[AsO2(OH)2]⁻ in aqueous solution (tetrahedral, spin multiplicity 1) was studied in ωB97M-V/SMD//B3LYP-D4 with 12 explicit outer waters, where its mean net charge of the outer water shell from IAO population analysis equals -0.29 e.
[Pt(OH)2(H2O)2] in water (singlet with a square-planar ligand arrangement) was studied in ωB97M-V/SMD//B3LYP-D4 with 12 explicit outer waters, where its mean net charge of the outer water shell from IAO population analysis equals 0.00 e.
[TeO2(OH)2]2- (solvent: water) (seesaw geometry, singlet state) was studied in ωB97M-V/SMD//B3LYP-D4 with 12 explicit outer waters, where its mean net charge of the outer water shell from IAO population analysis equals -0.81 e.
[Ni(OH)3(H2O)3]⁻ in aqueous solution (oct., spin mult. 3) was studied in ωB97M-V/SMD//B3LYP-D4 with 12 explicit outer waters, where its mean net charge of the outer water shell from IAO population analysis equals -0.46 e.
the aqueous C10H14N2O8²⁻ ion (singlet, protonated at amine N ×2; ligand, in any protonation state: ethylenediaminetetraacetate) was studied in ωB97M-V/SMD//B3LYP-D4 with 12 explicit outer waters, where its mean net charge of the outer water shell from IAO population analysis equals -0.78 e.
Within ωB97M-V/SMD//B3LYP-D4 with 12 explicit outer waters, aqueous [Ce(H2O)9]⁴⁺ (tricapped trigonal prismatic, singlet) is found to have a mean net charge of the outer water shell from IAO population analysis of 1.21 e.
C2H6NO2⁺ dissolved in water (singlet, protonated at O on N, amide N and carbonyl O; ligand, in any protonation state: acetohydroxamate) was studied in ωB97M-V/SMD//B3LYP-D4 with 12 explicit outer waters, where its mean net charge of the outer water shell from IAO population analysis equals 0.33 e.
[MnO3(OH)]⁻ in aqueous solution (tetrahedral, doublet) was studied in ωB97M-V/SMD//B3LYP-D4 with 12 explicit outer waters (remark: a relaxation didn't converge), where its mean net charge of the outer water shell from IAO population analysis equals -0.14 e.
Within ωB97M-V/SMD//B3LYP-D4 with 12 explicit outer waters, [Ce(OH)3(H2O)4]⁺(aq) (heptacoordinate PBP geometry, S = 0) is found to have a mean net charge of the outer water shell from IAO population analysis of 0.28 e.
Within ωB97M-V/SMD//B3LYP-D4 with 12 explicit outer waters, aqueous [Mn(OH)(H2O)5]²⁺ (octahedral, quintet) (remark: a structure keeps a stray imaginary mode) is found to have a mean net charge of the outer water shell from IAO population analysis of 0.65 e.
Within ωB97M-V/SMD//B3LYP-D4 with 12 explicit outer waters, [RuO4(OH)]⁻ in aqueous solution (five-coordinate TBP, S = 0) (remark: a relaxation didn't converge) is found to have a mean net charge of the outer water shell from IAO population analysis of -0.28 e.
aqueous [Ti(OH)4(H2O)2] (octahedral, singlet) was studied in ωB97M-V/SMD//B3LYP-D4 with 12 explicit outer waters, where its mean net charge of the outer water shell from IAO population analysis equals 0.02 e.
[WO(OH)2(H2O)3]⁺(aq) (doublet state, octahedral geometry) was studied in ωB97M-V/SMD//B3LYP-D4 with 12 explicit outer waters, where its mean net charge of the outer water shell from IAO population analysis equals 0.46 e.